DFT (r2SCAN) predicts that tetragonal ordered SrCu2As0.5P1.5 [#115] has a formation energy of -0.62 eV per atom. DFT (r2SCAN) predicts that tetragonal ordered YGa2.5Al0.5 [#139] has a mean Bader effective charge Q_B of Y of 1.44 e, a mean Bader effective charge Q_B of Ga of -0.58 e and a mean Bader effective charge Q_B of Al of 0.00 e. DFT (r2SCAN) gives CrZn8 [I4/mmm] an EFG tensor eigenvalue V_zz for Cr of 0.22 ×10²¹ V/m², a Cr-site field-gradient asymmetry parameter of 0.00, a modulus of the chromium nuclear quadrupole coupling e²Qq/h of 0.813 MHz and a max. NQR freq. (Cr) of 0.407 MHz. r2SCAN+U predicts that gamma-CoV2O6 [#2] has a bulk modulus B_0 of 100 GPa. DFT (r2SCAN) predicts that Pd7SnP2Te2 [I4/mmm] has a volume of 18.6 Å^3/atom. DFT (r2SCAN) gives Ag2CuGeS4 [I-4] an interband ε_2 at 0.5 eV of 20, an interband ε_2 at 0.75 eV of 8.0, an interband ε_2 at 1 eV of 4.2, an interband ε_2 at 1.25 eV of 1.7, an interband ε_2 at 1.5 eV of 1.0 and an interband ε_2 at 2 eV of 0.60. DFT (r2SCAN) gives Ca3Ga2Si2 [Immm] a nearest-neighbour Ga–Ga distance of 2.41 angstrom, a minimum gallium–silicon bond distance d_min of 2.44 angstrom and a minimum calcium–gallium bond distance d_min of 3.11 angstrom. DFT (r2SCAN) predicts that orthorhombic TaFeB3 (tantalum iron boride) [#63] has a stiffness coefficient c44 of 204 GPa, a stiffness coefficient c55 of 242 GPa and a stiffness coefficient c66 of 206 GPa. DFT (r2SCAN) gives Ta4CoAs [I422] a N(E_F) with SOC of 0.32 per eV per atom. DFT (r2SCAN) predicts that cubic ordered IrGa0.5Al0.5 [#225] has a N(E_F) with SOC of 0.23 per eV per atom. DFT (r2SCAN) gives monoclinic Na2NpPuN4 (sodium neptunium plutonium nitride) [#10] a formation energy of -1.08 eV per atom. DFT (r2SCAN) gives orthorhombic V3CrAl2 intermetallic [#65] a maximum sphere-projected spin moment of 2.46 μ_B.